Computed values

K2MnBr4 (space group I4/mmm) by GGA-PBEsol (remark: not the ground state) → formation energy -1.41 eV/atom
Na5BiO5 (space group C2/m) by GGA-PBEsol → formation energy -1.40 eV/atom
Ta5Ru (space group C2/m) by r2SCAN meta-GGA → formation energy -0.22 eV/atom
W2MoGe2Si4 (space group Fmm2) by PET-OMat-S (machine-learned potential) → formation energy -0.23 eV/atom
Pb3Cu2Zn2P4 (space group P-3m1) by BLYP (remark: doubtful: it includes the strain energy of another functional's geometry) → formation energy -0.01 eV/atom
BiRuO3 (space group Pm-3m) by GGA-PBEsol → formation energy -0.77 eV/atom
ScPS2 (space group C2/c) by HSE06 hybrid DFT (remark: doubtful: it includes the strain energy of another functional's geometry) → formation energy -0.91 eV/atom
Rh2NiCu2Al5 (space group Cm) by r2SCAN meta-GGA → formation energy -0.58 eV/atom
ordered Mg0.25Hg0.25Zn0.5O (space group I-42m) by GGA-PBEsol → formation energy -1.44 eV/atom
La5Si4 (space group C2/m) by BEEF-vdW (remark: doubtful: it includes the strain energy of another functional's geometry) → formation energy -0.66 eV/atom
Cd3SeTe2 (space group P-3m1) by vdW-DF-C09 → formation energy -0.33 eV/atom
ordered Hf0.5Ti0.5As0.5Sb0.5 (space group P3m1), P3m1 order with 12% unlike pairs by HSE06 hybrid DFT (remark: doubtful: it includes the strain energy of another functional's geometry) → formation energy -0.79 eV/atom
Ti2MoSeTe5 (space group Cm) by r²SCAN+rVV10 → formation energy -0.59 eV/atom
BiSbSeTe2 (space group C2) by AM05 (remark: doubtful: it includes the strain energy of another functional's geometry) → formation energy -0.11 eV/atom
ordered Pt2Ge0.5Si0.5 (space group P4/mmm) by HSE06 hybrid DFT (remark: doubtful: it includes the strain energy of another functional's geometry) → formation energy -0.71 eV/atom
Mg2TiO4 (space group Imma) by GGA-PBEsol → formation energy -2.94 eV/atom; vs observed: Mg2TiO4 (Fd-3m): formation enthalpy = -2164 kJ/mol, or -3.2046 eV/atom (298 K)